{"formula": "rutile HfO2", "xc": "PET-MAD-S 1.6 (machine-learned potential)", "structural energy difference relative to the P21/c form [meV atom⁻¹]": 41.69}